crystal, symmetry, case, theory, remark, result
trigonal yttrium oxyfluoride, -, "Si-for-F substitution, in the growth that favours it most, with chemical potentials relative to the elements of -0.03 eV for Si and -5.55 eV for F", r2SCAN with HSE06 band edges, not checked against measurements, defect formation energy at the valence band maximum (q = +2) -1.90 eV; defect formation energy at the valence band maximum (q = 0) 6.46 eV; defect formation energy at the valence band maximum (q = -1) 11.52 eV; defect formation energy at the valence band maximum (q = -2) 16.89 eV; defect formation energy at the valence band maximum (q = -3) 22.46 eV
3R-molybdenum(IV) sulfide, -, "Co-for-Mo substitution, in the growth that favours it most, with chemical potentials relative to the elements of -0.9 eV for Co and -2.31 eV for Mo", r2SCAN+rVV10 with HSE06 band edges, an unsure finite-size correction; not checked against measurements, defect formation energy at the valence band maximum (q = -3) 6.41 eV
hexagonal lanthanum(III) oxide, #164, "interstitial N, with the pure elements as reservoirs", DFT-HSE06, a lower state may be missing; not checked against measurements, defect formation energy at the valence band maximum (q = -1) 6.16 eV
B20 ruthenium monosilicide, -, "interstitial Fe, in the growth that favours it most, with chemical potentials relative to the elements of -0.04 eV for Fe", r2SCAN with HSE06 band edges, an unsure finite-size correction; a lower state may be missing; not checked against measurements, defect formation energy at the valence band maximum (q = +2) 3.51 eV; defect formation energy at the valence band maximum (q = +1) 3.83 eV; defect formation energy at the valence band maximum (q = 0) 4.18 eV; defect formation energy at the valence band maximum (q = -1) 4.74 eV; defect formation energy at the valence band maximum (q = -2) 5.44 eV; formation energy for E_F in the middle of the band gap 4.18 eV
cubic BAs, F-43m, "Sb on B's site, in the growth that favours it most, with chemical potentials relative to the elements of 0 eV for Sb and -0.24 eV for B", r2SCAN with HSE06 band edges, not converged with the cell's size; an unsure finite-size correction; not checked against measurements, defect formation energy at the valence band maximum (q = +2) 3.43 eV; formation energy for E_F in the middle of the band gap 5.25 eV
cassiterite (stannic oxide), -, "As-for-O substitution, in the growth that favours it most, with chemical potentials relative to the elements of -0.01 eV for As and -2.73 eV for O", r2SCAN with HSE06 band edges, an unsure finite-size correction; not checked against measurements, defect formation energy at the valence band maximum (q = +4) -4.08 eV; defect formation energy at the valence band maximum (q = +3) -2.72 eV
magnesia, #225, "As-for-O substitution, in the growth that favours it most, with chemical potentials relative to the elements of -0.06 eV for As and -4.67 eV for O", r2SCAN with HSE06 band edges, not checked against measurements, defect formation energy at the valence band maximum (q = +2) 2.56 eV; defect formation energy at the valence band maximum (q = +1) 4.27 eV; defect formation energy at the valence band maximum (q = 0) 6.85 eV; defect formation energy at the valence band maximum (q = -1) 10.37 eV; formation energy for E_F in the middle of the band gap 6.85 eV
tetragonal lead titanium oxide, #99, "interstitial F, in the growth that favours it most, with chemical potentials relative to the elements of -3.05 eV for F", r2SCAN with HSE06 band edges, a lower state may be missing; the guest may have taken a host atom's site; not checked against measurements, defect formation energy at the valence band maximum (q = +1) 1.86 eV
ferroelectric lithium tantalate, #161, "Na-for-Ta substitution, in the growth that favours it most, with chemical potentials relative to the elements of -2.69 eV for Na and -8.51 eV for Ta", r2SCAN with HSE06 band edges, not checked against measurements, defect formation energy at the valence band maximum (q = +4) 1.64 eV; defect formation energy at the valence band maximum (q = +3) 2.84 eV; defect formation energy at the valence band maximum (q = +1) 6.07 eV; defect formation energy at the valence band maximum (q = 0) 7.42 eV; defect formation energy at the valence band maximum (q = -1) 8.92 eV; defect formation energy at the valence band maximum (q = -2) 10.60 eV
zinc-blende GeSi, F-43m, "Cu on Si's site, in the growth that favours it most, with chemical potentials relative to the elements of -0.1 eV for Cu and 0 eV for Si", r2SCAN with HSE06 band edges + a polaron self-interaction correction, not checked against measurements, defect formation energy at the valence band maximum (q = 0) 1.83 eV
ceria (cerium(IV) oxide), #225, "interstitial Ru, in the growth that favours it most, with chemical potentials relative to the elements of 0 eV for Ru", r2SCAN with HSE06 band edges, a lower state may be missing; not checked against measurements, defect formation energy at the valence band maximum (q = +3) -4.37 eV; defect formation energy at the valence band maximum (q = +2) -2.16 eV
w-aluminum nitride, -, "interstitial Ti, in the growth that favours it most, with chemical potentials relative to the elements of -0.99 eV for Ti", r2SCAN with HSE06 band edges, a lower state may be missing; not checked against measurements, defect formation energy at the valence band maximum (q = +2) 1.13 eV; defect formation energy at the valence band maximum (q = +1) 4.87 eV; defect formation energy at the valence band maximum (q = 0) 9.78 eV; defect formation energy at the valence band maximum (q = -1) 15.48 eV; defect formation energy at the valence band maximum (q = -2) 21.84 eV; formation energy for E_F in the middle of the band gap 6.73 eV
ordered In₀.₁₂₅Al₀.₈₇₅N, #8, "interstitial B, an ordered alloy, with the pure elements as reservoirs", DFT-HSE06, a lower state may be missing; not checked against measurements, defect formation energy at the valence band maximum (q = -1) 9.50 eV
ordered Sc₀.₁₂₅Al₀.₈₇₅N, #8, "interstitial Co, an ordered alloy, in the growth that favours it most, with chemical potentials relative to the elements of 0 eV for Co", r2SCAN with HSE06 band edges, a lower state may be missing; an unsure finite-size correction; not checked against measurements, defect formation energy at the valence band maximum (q = +3) -1.97 eV
zinc orthostannate, #91, "interstitial Cl, in the growth that favours it most, with chemical potentials relative to the elements of -1.2 eV for Cl", r2SCAN with HSE06 band edges, a lower state may be missing; the defect may not keep this charge in a larger cell; not checked against measurements, defect formation energy at the valence band maximum (q = +2) 2.96 eV
tungstic oxide, #14, "Mo-for-W substitution, with the pure elements as reservoirs", DFT-HSE06, not converged with the cell's size; a hybrid suits this metal reservoir poorly; not checked against measurements, defect formation energy at the valence band maximum (q = -2) 6.28 eV
monoclinic hafnium dioxide, -, "interstitial Fe, in the growth that favours it most, with chemical potentials relative to the elements of 0 eV for Fe", r2SCAN with HSE06 band edges, a lower state may be missing; not checked against measurements, defect formation energy at the valence band maximum (q = +3) -5.36 eV; defect formation energy at the valence band maximum (q = +2) -3.38 eV; defect formation energy at the valence band maximum (q = +1) -0.12 eV; defect formation energy at the valence band maximum (q = 0) 4.16 eV; defect formation energy at the valence band maximum (q = -1) 8.82 eV; defect formation energy at the valence band maximum (q = -2) 14.23 eV
rhombohedral lanthanum aluminum oxide, #167, "interstitial Na, in the growth that favours it most, with chemical potentials relative to the elements of 0 eV for Na", r2SCAN with HSE06 band edges, a lower state may be missing; not checked against measurements, defect formation energy at the valence band maximum (q = +1) 1.74 eV; formation energy for E_F in the middle of the band gap 4.40 eV
zinc blende indium(III) antimonide, #216, "H-for-Sb substitution, in the growth that favours it most, with chemical potentials relative to the elements of -0.71 eV for H and -0.41 eV for Sb", r2SCAN+rVV10 with HSE06 band edges, an unsure finite-size correction; not checked against measurements, defect formation energy at the valence band maximum (q = 0) 2.89 eV; defect formation energy at the valence band maximum (q = -1) 3.59 eV; defect formation energy at the valence band maximum (q = -2) 4.14 eV
h-boron nitride, #194, "Mn-for-B substitution, in the growth that favours it most, with chemical potentials relative to the elements of -0.42 eV for Mn and -1.77 eV for B", r2SCAN+rVV10 with HSE06 band edges, not converged with the cell's size; not checked against measurements, defect formation energy at the valence band maximum (q = +1) 1.63 eV; defect formation energy at the valence band maximum (q = 0) 3.83 eV; defect formation energy at the valence band maximum (q = -1) 7.38 eV; defect formation energy at the valence band maximum (q = -2) 12.76 eV; formation energy for E_F in the middle of the band gap 3.83 eV
2H-tungsten disulphide, -, "Sr-for-W substitution, in the growth that favours it most, with chemical potentials relative to the elements of -4.94 eV for Sr and -2.74 eV for W", r2SCAN+rVV10 with HSE06 band edges, not checked against measurements, defect formation energy at the valence band maximum (q = -3) 9.02 eV
β-silicon carbide, -, "Al-for-C substitution, in the growth that favours it most, with chemical potentials relative to the elements of 0 eV for Al and -0.59 eV for C", r2SCAN with HSE06 band edges, an unsure finite-size correction; not checked against measurements, defect formation energy at the valence band maximum (q = +5) 3.46 eV; defect formation energy at the valence band maximum (q = +4) 3.57 eV; defect formation energy at the valence band maximum (q = +3) 3.96 eV
hexagonal cadmium(II) sulfide, -, "N-for-S substitution, in the growth that favours it most, with chemical potentials relative to the elements of -1.03 eV for N and -1.57 eV for S", r2SCAN+rVV10 with HSE06 band edges, not checked against measurements, defect formation energy at the valence band maximum (q = +3) 3.00 eV; defect formation energy at the valence band maximum (q = +2) 3.06 eV; defect formation energy at the valence band maximum (q = 0) 3.57 eV; defect formation energy at the valence band maximum (q = -1) 4.21 eV; formation energy for E_F in the middle of the band gap 3.10 eV
ordered Ga₀.₁₂₅Al₀.₈₇₅N, #8, "Ni-for-Ga substitution, an ordered alloy, in the growth that favours it most, with chemical potentials relative to the elements of -0.66 eV for Ni and -0.27 eV for Ga", r2SCAN with HSE06 band edges, an unsure finite-size correction; not checked against measurements, defect formation energy at the valence band maximum (q = -3) 16.63 eV